First-principles data

| Compound | Space group | System | Theory | Remark | Result |
|---|---|---|---|---|---|
| MnPSe3 | R-3 | (0001) surface, ending in 3 Se over P | r²SCAN+rVV10 | - | Δz of surface Se (positive away from the slab center) 0.01 angstrom |
| CaMgPSbSr(130) surface | Cmc2₁, no. 36 | Ca termination above Mg | r²SCAN+rVV10 | - | Δz of surface Ca (positive away from the slab center) -0.16 angstrom |
| CrF₆Ta(001) surface | I4/mmm, no. 139 | F termination above CrTaF₄ | r2SCAN meta-GGA | - | Δz of surface F (positive away from the slab center) -0.04 angstrom |
| ZrFe6Ge6 | P6/mmm | (0001) surface, ending in half a plane of Ge over Ge | r2SCAN meta-GGA | - | Δz of surface Ge (positive away from the slab center) 0.10 angstrom |
| YAlSi | Cmcm | (010) surface, ending in Y over Si | r2SCAN meta-GGA | - | Δz of surface Y (positive away from the slab center) -0.22 angstrom |
| Pd₃Zn₅(221) surface | Cmmm, no. 65 | PdZn termination above PdZn₃ | r2SCAN meta-GGA | - | Δz of surface Zn (positive away from the slab center) 0.04 angstrom; Δz of surface Pd (positive away from the slab center) -0.20 angstrom |
| F₃NSr₃(110) surface | Pm3̄m, no. 221 | half a plane of Sr₂F₂ termination above SrNF | r2SCAN meta-GGA | The ionisation energy lies outside the usual range, so it may be wrong | Δz of surface Sr (positive away from the slab center) -0.23 angstrom; Δz of surface F (positive away from the slab center) 0.01 angstrom |
| Co₂ITb₂(0001) surface | P6₃/mmc, no. 194 | half a plane of I termination above Tb | r2SCAN meta-GGA | - | Δz of surface I (positive away from the slab center) -0.16 angstrom |
| ordered Hf₀.₅Zr₀.₅O₂(102) surface | P2₁, no. 4 | ZrO termination above HfO | r2SCAN meta-GGA | - | Δz of surface Zr (positive away from the slab center) -0.66 angstrom; Δz of surface O (positive away from the slab center) 0.11 angstrom |
| Fe₂SiV(111) surface | Fm3̄m, no. 225 | half a plane of V termination above Fe | r2SCAN meta-GGA | - | Δz of surface V (positive away from the slab center) -0.12 angstrom |
| La₃MoN₅(100) surface | I4/mcm, no. 140 | La termination above 2 N | r2SCAN meta-GGA | - | Δz of surface La (positive away from the slab center) -0.38 angstrom |
| Ga₂MgMnRh₄(101) surface | P4/mmm, no. 123 | half a plane of MgMn termination above 2 Rh | r2SCAN meta-GGA | - | Δz of surface Mn (positive away from the slab center) -0.09 angstrom; Δz of surface Mg (positive away from the slab center) 0.01 angstrom |